Computed values

PET-MAD-S 1.6 (machine-learned potential) gives BaRaPd₂O₆ (P3m1) a lowest optical phonon at the zone centre (negative if imaginary) of 61.63 cm⁻¹. DFT (PBEsol) gives Ga4AlSb5 (I-4m2) a volume of 29 Å³/atom. DFT (PBEsol) predicts that LiCuIn₂Se₄ (I4̄2m) (remark: doubtful: the gap is so narrow that the bands may be inverted) has an electron effective mass of 0.06 m_e. DFT (PBEsol) gives ordered Si₀.₅Sn₀.₅ (Cm) (pressure: 6 GPa) (remark: without LO-TO splitting) a highest zone-center phonon of 498 cm-1. SevenNet-0 (machine-learned potential) predicts that Ru5Al2 (R-3m) has a volume of 14 Å³/atom. SevenNet-l3i5+D3(BJ) (machine-learned potential) predicts that Ar (Pm-3n) has a lowest optical phonon at the zone centre (negative if imaginary) of -50.67 cm⁻¹. DFT (PBEsol) gives LaLuNiCu (Amm2) a density of states within about 0.2 eV of the Fermi level of 0.773 states/eV per atom, a mean Fermi velocity of 3.260 10⁵ m/s, a shear modulus (Hill average) of 22.90 GPa, a Young's modulus (Hill average) of 61.81 GPa, a Drude plasma energy (mean over directions) of 3.869 eV and a resistivity times mean free path, ρλ (mean over directions) of 12.76 10⁻¹⁶ Ω m². optB88-vdW gives Cu₂AlBS₄ (I4̄) (biaxially strained by +1.6% in the (001) plane) a volume of 17 Å³/atom. r2SCAN meta-GGA predicts that CaCu₄As₂ (R3̄m) (strained +2.25% in shear between [0001] and [11̄00]) has a density of states within about 0.2 eV of the Fermi level of 0.188 states/eV per atom, an energy relative to the unstrained cell of 0.523 meV/atom and a shear stress of 0.486 GPa. r2SCAN meta-GGA predicts that TaTiMo₂ (C2/m) (cell parameters taken from TaWMo₂) has a density of states within about 0.2 eV of the Fermi level of 1.128 states/eV per atom, a mean Fermi velocity of 4.536 10⁵ m/s, a Drude plasma energy (mean over directions) of 7.060 eV and a resistivity times mean free path, ρλ (mean over directions) of 5.678 10⁻¹⁶ Ω m². MS0 predicts that LaCuOTe (P4/nmm) has a volume of 20 Å³/atom. r2SCAN meta-GGA gives CaGeIn₄S₈ (R3m) a density of states within about 0.4 eV of the Fermi level of 0.118 states/eV per atom. DFT (PBEsol) predicts that ScZrGa₄ (F4̄3m) has a lowest optical phonon at the zone centre (negative if imaginary) of 69.64 cm⁻¹, an electron-phonon coupling constant λ of 0.137 and an electrons' mean free path at 300 K of 10.38 nm. DFT (PBEsol) predicts that MnFe₂Al (Fm3̄m) (cell parameters taken from MnFe₂Ga) has a lowest optical phonon at the zone centre (negative if imaginary) of 244.5 cm⁻¹. HSE06 hybrid DFT predicts that Pb₂CaAsBr₂Cl (P4/mmm) (remark: doubtful) has a lowest optical phonon at the zone centre (negative if imaginary) of -84.98 cm⁻¹. DFT (PBEsol) gives BeZn₃Te₄ (P4̄3m) a static dielectric constant of 11.